DD-RSH-CAM run on 4H-silicon carbide, Ca_{C}, 2b site, CN = 4 (Si), d_avg = 1.88 Å (remark: a charge may not be stable) finished: ZPL energy for hole capture by the +1 charge state = 1.78 eV, Franck–Condon shift for hole capture at charge +1 = 0.35 eV, average vibrational quantum for hole capture by a center of charge +1 = 74 meV, lower limit on the Huang–Rhys factor for hole capture by a center of charge +1 = 4.7, classical NMP hole-capture barrier (initial charge state +1) = 1.48 eV, peak emission energy Eem for hole capture at charge +1 (if radiative) = 1.43 eV
HSE06 hybrid DFT run on InAl7N8 (Cm), Ca on In's site, an ordered alloy (remark: a lower state may be missing; not checked against measurements) finished: ZPL energy for electron capture by the 0 charge state = 3.40 eV, structural relaxation energy after a defect of charge 0 captures an electron = 0.82 eV, average phonon energy ⟨ħω⟩ for electron trapping at a defect of charge 0 = 71 meV, lower-bound Huang-Rhys factor for capture of an electron by the defect with charge 0 = 11.5, classical activation energy for non-radiative electron capture by a centre of charge 0 = 2.03 eV, luminescence peak if a centre of charge 0 captures an electron radiatively = 2.58 eV
r2SCAN with HSE06 band edges run on ZrO2 (Pca21), Cd on Zr's site (remark: a charge may not be stable) finished: ZPL energy for electron capture by the -1 charge state = 4.39 eV, structural relaxation energy after a defect of charge -1 captures an electron = 0.57 eV, average phonon energy ⟨ħω⟩ for electron trapping at a defect of charge -1 = 61 meV, lower-bound Huang-Rhys factor for capture of an electron by the defect with charge -1 = 9.3, classical activation energy for non-radiative electron capture by a centre of charge -1 = 6.43 eV, emission FWHM at 300 K for electron capture in charge state -1 = 0.48 eV
HSE06 hybrid DFT run on polar orthorhombic hafnium oxide (Pca21), Ti_{Hf} (remark: this method missed its lab check on levels) finished: ZPL energy for hole capture by the -1 charge state = 3.71 eV, Franck–Condon shift for hole capture at charge -1 = 1.02 eV, average vibrational quantum for hole capture by a center of charge -1 = 71 meV, lower limit on the Huang–Rhys factor for hole capture by a center of charge -1 = 14.3, classical NMP hole-capture barrier (initial charge state -1) = 1.78 eV, peak emission energy Eem for hole capture at charge -1 (if radiative) = 2.70 eV